DFT results

The reaction HCl(g) → HCl(surface, split or whole) on restructured a-SiO2 terminated by free OH after adsorption of 5.5 HCl molecules per nm² (1.45 nm² cell) was studied in rev-vdW-DF2//r2SCAN+rVV10 (remark: not checked against measurements; a rebuilt layer, which a real surface needn't reach; its edge-sharing tetrahedra may be unusually reactive; one patch of a glass that a learned potential made), where its mean differential reaction energy over the range from zero to this coverage equals -0.77 eV and its mean differential reaction energy over the coverage step from 4.1 per nm² to this coverage equals -0.39 eV. The reaction H(surface) + 1/2 Br2(g) → Br(surface) + 1/2 H2(g) on Ge(110), with one H on each top Ge atom, after replacing 2.2 H per nm² by Br (1.36 nm² cell) was studied in RPBE//r2SCAN+rVV10 (remark: r2SCAN+rVV10 missed its lab check on metals), where its mean differential reaction energy over the range from zero to this coverage equals -1.09 eV. The reaction HBr(g) → Br(surface) + 1/2 H2(g) on Br-covered Rh(100) at a coverage of 3.5 Br atoms/nm², starting from the clean surface (1.15 nm² cell) was studied in r2SCAN+rVV10 (remark: this method missed its lab check; its electronic state is in doubt), where its mean differential reaction energy over the range from zero to this coverage equals -2.24 eV. Within r2SCAN+rVV10, the reaction F(g) → F(surface) on F-covered Ag(111) at a coverage of 20.8 F atoms/nm², starting from the clean surface (0.86 nm² cell) (remark: this method missed its lab check; a rebuilt layer, which a real surface needn't reach) is found to have a mean differential reaction energy over the range from zero to this coverage of -3.47 eV.